1. NaCl-type LiBr: MACE-MPA-0 (machine-learned potential) shear modulus (Hill average) 15.99 GPa, Young's modulus (Hill average) 39.84 GPa, elastic constant C11 42.17 GPa, elastic constant C12 18.05 GPa, elastic constant C44 19.32 GPa, Poisson's ratio (Hill average) 0.245 [observed: shear modulus = 15.06 GPa (rock salt, 295 K, Hill average of single-crystal elastic constants, ultrasonic pulse), Young's modulus = 37.67 GPa (NaCl structure, polycrystal, 298 K, Voigt-Reuss-Hill average of single-crystal constants, from single-crystal elastic constants), C11 = 39.37 GPa (NaCl structure, single crystal, 298 K, adiabatic, ultrasonic), C12 = 18.8 GPa (rock salt, single crystal), C44 = 19.1 GPa (single crystal, 298 K), Poisson's ratio = 0.253 (rock salt, 295 K, Hill average of single-crystal elastic constants, ultrasonic pulse)]